First-principles data

With BEEF-vdW, we obtain for K3NaN4Br2 (space group Cm) (on the lattice of K3NaN4Cl2) a density of electronic states g(E) within roughly 0.2 eV on either side of the Fermi level of 0.540 states/eV per atom. With evGW@r²SCAN, we obtain for AuAlSe2 (space group P42/m) (on the lattice of AgAlSe2) a calculated band gap E_g of 4.62 eV. Calculations on the strontium aluminum hydride SrAl₂H₂ (space group P3̄m1, trigonal) with r²SCAN yield a formation energy of -0.38 eV/atom. With SCAN+rVV10, we obtain for 1T-HfSe₂ (-0.5% uniaxial strain along [0001]) a V/N of 24.9 A^3/atom.